DFT results

Ag₂AlFeCl₆I₂ in P1, 1 + 1 superlattice / mTASK / calculated bandgap: 1.86 eV
ordered ZnS₀.₅Se₀.₂₅Te₀.₂₅ in I4̄ / BLYP / calculated bandgap: 1.38 eV
TiMnCo₄Sn₂ in P4/nmm, 2 + 2 superlattice / PBEsol+DMFT / calculated bandgap: 0.00 eV
Mg2Pt2AlGa in P-6m2, 1 + 1 superlattice / HSE12 / calculated bandgap: 0.00 eV
CoN in F4̄3m / HSE06 / calculated bandgap: 0.00 eV
ordered MgSn₀.₅Si₀.₅N₂ in Cm, 1 + 1 superlattice / HSE06 / calculated bandgap: 2.64 eV
MoCoNi₂ in P4/mmm / PBEsol+DMFT / calculated bandgap: 0.00 eV
LiBa2CuO4 in P4/mmm / HSEsol / calculated bandgap: 1.81 eV
TiMoS₂TeSe in P3m1, 1 + 1 superlattice / r2SCAN+rVV10 / calculated bandgap: 0.00 eV
ZrSnS₂Se₂ in Cm / HSE06+D3(BJ) (remark: doubtful) / calculated bandgap: 0.39 eV
Cd₃Hg₃S₄Se₂ in P1, 2 + 2 superlattice / HSE06 / calculated bandgap: 0.85 eV
CuNi in P3̄m1, 4 + 4 superlattice / PBEsol+DMFT / calculated bandgap: 0.00 eV
ZrTiMn2Co2 in P-4m2, 2 + 2 superlattice / PBEsol / calculated bandgap: 0.00 eV
MnRu₂Sb in P4/mmm / r2SCAN / calculated bandgap: 0.00 eV
InBiTeSe in R3m, 1 + 1 superlattice / LDA / calculated bandgap: 0.00 eV
Al₂Te₃ in I4₁md / DD-PBE0 / calculated bandgap: 2.55 eV; vs experiment: Al2Te3 (phase not stated): band gap 2.5 eV